Formula	Space group	Case	Method	Remark	Result
Ga₂TeSe₄	No. 12	-	r²SCAN+D4	doubtful: the cell and its end members may not have kept one structure	energy of mixing from Ga2Se5 and Ga2Te5 in the C2/m structure -69.69 meV/atom
VTaO₄	No. 13	-	r²SCAN	-	lattice constant a 4.635 Å; lattice constant b 5.586 Å; lattice constant c 5.049 Å
BaTa₂O₆	No. 123	neutral O vacancy (6-fold site), 36-atom simulation cell	GGA-PBEsol	doubtful: the moment doesn't fit the electron count, so bands are partly filled on this k-mesh	net spin moment of the cell 1.434 μB; largest spin moment on one atom 0.043 μB
CdInAsS	No. 160	(112̄0)-oriented surface, film thickness 10.6 Å	HISS	-	ionization potential 6.0 eV
Sc₂PdCu₂	-	(110)-cut slab, thickness t ≈ 12 Å (ordered-cell indices), Au substitution at the outermost Cu sites	HSE12	-	work function 3.9 eV
cinnabar (HgS)	No. 154	W substitutional on Hg, substitution level 1/12	DFT-LDA	doubtful: it includes the strain energy of another functional's geometry	substitution energy 1.6 eV
KCNSe	No. 14	(010)-oriented surface, film thickness 7.5 Å	r²SCAN	-	computed band gap 4.5 eV
chalcopyrite MgSiAs2	I-42d	Au substituting for Si, 1 in 8	MACE-MPA-0 (machine-learned potential)	-	substitution energy 1.6 eV